Computed values

compound	symmetry	method	powder SHG coefficient [pm/V]	d_max for E(2ω) ∥ E(ω) [pm/V]	nonlinear optical Miller delta δ_M [pm/V]
GaAl3N4	Pm	DFT-r2SCAN	1.04	1.64	0.024